Simulation summary

crystal	case	theory	remark	result
free-standing (110) slab of tetragonal (P42/nmc) ZrO₂ with 6 cation layers	planes indexed using lattice constants 3.6, 3.6, 5.2 Å, after adsorption of 2 HF on each face of the 26 Å² cell	r²SCAN+rVV10	not checked against measurements; sensitive to the arrangement of H	magnitude of the vacuum-level offset between the two faces 0.00 eV; ionization potential change ΔI compared with the bare slab (bulk valence band top to vacuum level, both faces averaged) -0.51 eV
unsupported 5-cation-layer Hf₀.₅Zr₀.₅O₂ (111) slab cleaved from the monoclinic P21/c phase	Hf/Zr alternating plane by plane, after adsorption of 6 H₂O per side per 49 Å² cell	PBEsol on r²SCAN+rVV10 geometries	not checked against measurements; some molecules are loosely bound and turn easily; sensitive to the arrangement of H	magnitude of the vacuum-level offset between the two faces 0.04 eV
a free-standing (100) film of 6 cation layers cut from antipolar orthorhombic (Pbca) HfO2	indexed on a 10.0 × 5.2 × 5.0 Å cell, with 1 NH3 taken up on each face per 26 Å² cell	r²SCAN on r²SCAN+rVV10 geometries	not checked against measurements; sensitive to the arrangement of H	magnitude of the vacuum-level offset between the two faces 0.01 eV